When phosphorus-site oxygen (OP) in triclinic SrSi₇P₁₀ (P1, #1) (1a site at x = 0.55, y = 0.16, z = 0.91, growth conditions giving the lowest defect formation energy) is calculated with r2SCAN with HSE06 band edges, the formation energy with Fermi level at valence band top (charge +1) is -0.18 eV, the formation energy with Fermi level at valence band top (charge 0) is 1.16 eV and the formation energy with Fermi level at valence band top (charge -1) is 3.25 eV.
We ran r2SCAN with HSE06 band edges on a calcium self-interstitial (Caᵢ) in monoclinic V₂CaO₆ (C2/m, #12) (growth conditions giving the lowest defect formation energy) (remark: further charges may be stable) and found that its formation energy with Fermi level at valence band top (charge +2) is -4.76 eV and its formation energy with Fermi level at valence band top (charge +1) is -1.57 eV.
When Mg on Cu's site in delafossite CuGaO2 (R-3m) (in the growth that favours it most) is calculated with r2SCAN with HSE06 band edges (remark: further charges may be stable), the formation energy with Fermi level at valence band top (charge +1) is 1.40 eV and the formation energy with Fermi level at valence band top (charge 0) is 3.78 eV.
We ran r2SCAN with HSE06 band edges on Sr vacancy in SrB2S4 (P21/c) (in the growth that favours it most) and found that its formation energy with Fermi level at valence band top (charge +2) is 0.85 eV, its formation energy with Fermi level at valence band top (charge +1) is 1.70 eV, its formation energy with Fermi level at valence band top (charge 0) is 1.88 eV, its formation energy with Fermi level at valence band top (charge -1) is 2.62 eV and its formation energy with Fermi level at valence band top (charge -2) is 3.71 eV.